First-principles data

SevenNet-0 (machine-learned potential) predicts that a neutral Ir vacancy in TiIrO4 in Cmmm (24-atom cell, from the pure elements) has a defect formation energy of 3.0 eV.

PBE predicts that a neutral As vacancy (next to 2 Ga and 2 In) in InGa3As4 in Amm2 (32-atom cell, from the pure elements) has a defect formation energy of 2.0 eV.

PBE predicts that a neutral missing cadmium atom (V_Cd) in rhombohedral Sn2CdMgO6 in R3, rhombohedral (supercell size: 40 atoms, reference: pure elements) has a defect formation energy of 5.4 eV.

PBEsol predicts that a neutral missing nickel atom (V_Ni) in tetragonal NiTiSi2 in P4/mmm, tetragonal (supercell size: 32 atoms, reference: pure elements) has a defect formation energy of 1.1 eV.

MACE-MPA-0 (machine-learned potential) gives a neutral missing calcium atom (V_Ca) in orthorhombic HgCa in Cmmm, orthorhombic ((110) biaxial strain ε = +1%, 32-atom cell, Hg-rich limit) a defect formation energy of 0.6 eV.

PET-OMat-S (machine-learned potential) gives neutral tantalum on the silicon site (Ta_Si) in hexagonal TaSiC2 in P6_3mc, hexagonal (supercell size: 32 atoms, reference: pure elements) a defect formation energy of 0.3 eV.

PBEsol gives a neutral N vacancy (site 1 of 4) in MgZnSi2N4 in P21 (32-atom cell, from the pure elements) (remark: doubtful: it includes the strain energy of another functional's geometry) a defect formation energy of 5.8 eV.

LDA gives a neutral missing yttrium atom (V_Y) in cubic HgY in Pm-3m, cubic (32-atom supercell, Y-rich conditions) (remark: doubtful: it includes the strain energy of another functional's geometry) a defect formation energy of 2.1 eV.

PET-OMAD-S (machine-learned potential) predicts that a neutral missing titanium atom (V_Ti) in tetragonal ZrTiN2 in P4/mmm, tetragonal (supercell size: 32 atoms, reference: pure elements) has a defect formation energy of 3.1 eV.

PBEsol gives neutral hydrogen at an interstitial site (H_i) in zinc blende ZnSe (32-atom supercell, Zn-rich conditions) a defect formation energy of 2.2 eV.

PBEsol predicts that a neutral O interstitial in MgZn4O5 in I-4 (30-atom cell, from the pure elements) has a defect formation energy of 1.5 eV.

MACE-MPA-0 (machine-learned potential) gives a neutral Si vacancy (next to 1 C) in Si3C in R-3m (32-atom cell, Si-rich) a defect formation energy of -0.2 eV.

r²SCAN gives a neutral N vacancy (site 4 of 4) in GaSc5N6 in P-6m2 (36-atom cell, from the pure elements) a defect formation energy of 2.8 eV.

PET-OMat-S (machine-learned potential) gives a neutral Li interstitial in Zn3GeO4 in R3m (32-atom cell, from the pure elements) (remark: doubtful: it includes the strain energy of another functional's geometry) a defect formation energy of -2.2 eV.

r2SCAN+SOC predicts that a neutral missing tellurium atom (V_Te) (next to 3 Sb and 3 Te) in rhombohedral GeSb2Te4 (GST-124) in R-3m, rhombohedral (supercell size: 28 atoms, reference: pure elements) (remark: doubtful: it includes the strain energy of another functional's geometry) has a defect formation energy of 0.2 eV.

PBEsol gives neutral lithium at an interstitial site (Li_i) in rhombohedral MgSrSe2 in R-3m, rhombohedral (biaxially strained by -1.5% in the (0001) plane ({111} in cubic notation), cell of 28 atoms, elemental reference states) (remark: doubtful) a defect formation energy of 0.7 eV.

PET-MAD-S 1.6 (machine-learned potential) predicts that a neutral missing silver atom (V_Ag) in hexagonal AgSrAs in P6_3/mmc, hexagonal (supercell size: 24 atoms, reference: pure elements) has a defect formation energy of 0.3 eV.

PBEsol gives a neutral Cu vacancy in chalcopyrite CuGaS2 in I-42d (32-atom cell, from the pure elements) a defect formation energy of 0.9 eV.

PET-MAD-S 1.6 (machine-learned potential) gives a neutral Si vacancy in Cr3Si in Pm-3n (32-atom cell, Si-rich) a defect formation energy of 4.3 eV.

r²SCAN predicts that a neutral missing nitrogen atom (V_N) (next to 3 In and 3 Sc) in rhombohedral InScN2 in R-3m, rhombohedral (supercell size: 32 atoms, reference: pure elements) has a defect formation energy of 3.0 eV.

PBEsol gives a neutral bismuth interstitial (Bi_i) in tetragonal Bi2O2Se (bismuth oxyselenide) in I4/mmm, tetragonal (supercell size: 25 atoms, reference: pure elements) a defect formation energy of 5.7 eV.

r²SCAN gives a neutral missing titanium atom (V_Ti) (site 2 of 2) in orthorhombic HfTi2CN2 in Imm2, orthorhombic (supercell size: 30 atoms, reference: pure elements) a defect formation energy of 4.3 eV.

PBE+D3(BJ) predicts that a neutral Se vacancy in TaWS3Se in P3m1 (24-atom cell, from the pure elements) has a defect formation energy of 3.2 eV.

optB88-vdW gives a neutral Te-on-S antisite (site 3 of 3) in Nb2S3Te in P3m1 (24-atom cell, from the pure elements) (remark: doubtful: it includes the strain energy of another functional's geometry) a defect formation energy of 1.8 eV.

PBE+D3 gives a neutral missing tin atom (V_Sn) (next to 6 Se) in trigonal SnSSe in P3m1, trigonal (supercell size: 24 atoms, reference: pure elements) (remark: doubtful: it includes the strain energy of another functional's geometry) a defect formation energy of 2.6 eV.

LDA gives a neutral S vacancy in ZnCd3S4 in P-43m (32-atom cell, from the pure elements) (remark: doubtful: it includes the strain energy of another functional's geometry) a defect formation energy of 3.3 eV.

PBE predicts that neutral oxygen at an interstitial site (O_i) in hexagonal WZrCS in P-6m2, hexagonal (supercell size: 32 atoms, reference: pure elements) (remark: doubtful: it includes the strain energy of another functional's geometry) has a defect formation energy of -0.4 eV.

PBEsol gives neutral indium on the gallium site (In_Ga) (site 2 of 3) in trigonal Al2Ga3InN6 in P3m1, trigonal (supercell size: 36 atoms, reference: pure elements) a defect formation energy of 1.5 eV.

PET-OMAD-S (machine-learned potential) gives a neutral tellurium interstitial (Te_i) in rhombohedral Ge4SSe2Te in R3m, rhombohedral (supercell size: 32 atoms, reference: pure elements) a defect formation energy of 1.9 eV.

LDA predicts that a neutral missing nitrogen atom (V_N) (site 1 of 6) in monoclinic Al2InN3 in Cm, monoclinic (supercell size: 36 atoms, reference: pure elements) has a defect formation energy of 3.5 eV.

SevenNet-0 (machine-learned potential) predicts that neutral aluminum on the copper site (Al_Cu) (site 1 of 3) in eta2-CuAl in C2/m, monoclinic (30-atom supercell, Al-rich conditions) has a defect formation energy of 0.3 eV.

PBE gives neutral carbon on the silicon site (C_Si) (site 5 of 5) in rhombohedral Si5C3Ge2 in R3m, rhombohedral (supercell size: 30 atoms, reference: pure elements) (remark: doubtful: it includes the strain energy of another functional's geometry) a defect formation energy of 3.7 eV.